monoclinic TiPtS3O (space group Cm) by GGA-PBEsol => volume 18 Å³ per atom
L10 NbIr, W atom occupying an Ir lattice site, 1 out of 16 by r²SCAN => density of states within about 0.4 eV of the Fermi level 0.729 states/eV per atom
tetragonal KLi2F3(100) slab (space group I4/mmm), slab thickness = 3.8 Å by GGA-PBEsol => ionization energy 7.2 eV
SrPdIn (space group P31m) by r²SCAN => density of states within about 0.4 eV of the Fermi level 0.528 states/eV per atom
TiS (space group P63/mmc), Mg substituting for Ti, 1 in 18 by rev-vdW-DF2 (remark: doubtful: it includes the strain energy of another functional's geometry) => substitution energy 1.7 eV
monoclinic Rb2H2Te (space group C2/c) by r²SCAN (remark: doubtful) => hole mass (harmonic mean over directions) 3.195 m_e
VO2 (space group Cmcm), (110) surface, 4.7 Å film by PBEsol+SOC => density of states within about 0.2 eV of the Fermi level 0.581 states/eV per atom, largest spin moment on one atom 1.597 μB, largest orbital moment on one atom, in size 0.052 μB
orthorhombic ScCu2AlGa2 (space group Cccm) by HSE => density of states within about 0.4 eV of the Fermi level 0.244 states/eV per atom, highest zone-centre vibration of the computed cell 418.3 cm⁻¹
triclinic Sc6Si2Te3Se (space group P-1), neutral Sc on the Si site, 36 atoms per supercell by r²SCAN => density of states within about 0.4 eV of the Fermi level 0.503 states/eV per atom
RuPtCuAl (space group Pmmm) by SCAN => density of states within about 0.4 eV of the Fermi level 0.704 states/eV per atom
tetragonal Ta5W(110) slab (space group P4/mmm), slab thickness = 6.9 Å by DFT-LDA => work function 4.6 eV
monoclinic CoNi5(001) slab (space group P2/m), slab thickness = 18.0 Å by EAM (force field) => surface energy 2.2 J/m²
rhombohedral Mg4ZrNb3N8 (space group R-3m) by r²SCAN => density of states within about 0.4 eV of the Fermi level 0.272 states/eV per atom
tetragonal CaYPt2(110) slab (space group P4/mmm), slab thickness = 4.9 Å by GGA-PBEsol => surface energy 1.0 J/m²
tetragonal Zr4VCN4(110) slab (space group I4mm), slab thickness = 4.5 Å by r²SCAN => work function 2.7 eV
hexagonal Hf5Ge3 (space group P6_3/mcm), W atom occupying a Hf lattice site (8-fold site), 1 out of 20 by HSE => substitution energy 1.0 eV